DFT results

LiRhAl2 (Fm-3m), neutral Rh vacancy, 32-atom cell, from the pure elements; PET-OMAD-S (machine-learned potential); E_f 2.9 eV
monoclinic GeSi5 (Cm), neutral Ge-on-Si antisite defect (Ge_Si) (site 5 of 10), 36-atom cell, Ge-rich; r2SCAN meta-GGA; E_f 0.2 eV
hexagonal InGaS2 (P-6m2), neutral Li interstitial (Li_i), 32-atom cell, from the pure elements; DFT-LDA (remark: doubtful: it includes the strain energy of another functional's geometry); E_f -0.9 eV
ZrTiSe2Te2, neutral missing Te atom (v_Te) (next to 2 Ti and 1 Zr) in a sheet, 36-atom cell, from the pure elements; MACE-MPA-0 (machine-learned potential); E_f 1.1 eV
rhombohedral Mo2CB (R-3m), neutral B self-interstitial (B_i), 28-atom cell, from the pure elements; DFT-LDA; E_f 0.7 eV
half-Heusler LuNiSb, neutral missing Sb atom (v_Sb), 24-atom cell, from the pure elements; AM05; E_f 4.9 eV
trigonal Sn2S2SeTe (P3m1), neutral missing Se atom (v_Se), 24-atom cell, from the pure elements; PET-MAD-S 1.6 (machine-learned potential) (remark: doubtful: it includes the strain energy of another functional's geometry); E_f 1.7 eV
orthorhombic IrCo2NiAl4 (Pmm2), neutral Co-on-Ni antisite defect (Co_Ni), 32-atom cell, from the pure elements; BLYP (remark: doubtful: it includes the strain energy of another functional's geometry); E_f 0.1 eV
tetragonal WNi (P4/mmm), neutral missing W atom (v_W), 32-atom cell, W-rich; PET-OMat-S (machine-learned potential); E_f 1.8 eV
monoclinic MnFe2Pd3Ni6 (Pm), neutral Fe-on-Pd antisite defect (Fe_Pd) (next to 2 Fe, 2 Mn, 6 Ni and 2 Pd), 24-atom cell, from the pure elements; SevenNet-l3i5 (machine-learned potential); E_f 0.1 eV
RbZn4As3 (P4/mmm), neutral Zn vacancy, 32-atom cell, from the pure elements; r2SCAN+SOC (remark: doubtful: it includes the strain energy of another functional's geometry); E_f 1.1 eV
Sn4S7Se (P1), neutral Se-on-Sn antisite (site 3 of 4), 24-atom cell, from the pure elements; rev-vdW-DF2; E_f 2.1 eV